{"formula": "antipolar Pbca Hf₀.₅Zr₀.₅O₂ (210) slab in vacuum (8 cation layers)", "case": "indexed with a = 10.0 Å, b = 5.2 Å, c = 5.1 Å, alternating Hf/Zr layers, coverage of 3 H₂O per 73 Å² surface cell on each side", "xc": "PBEsol on r2SCAN+rVV10 geometries", "remark": "not checked against measurements", "relative energy ΔE taking the bulk m-phase (P21/c) and isolated H₂O at 0 K as zero [meV per cation]": 171.7, "energy of the parent bulk crystal relative to the bulk monoclinic (P21/c) phase [meV per cation]": 41.1}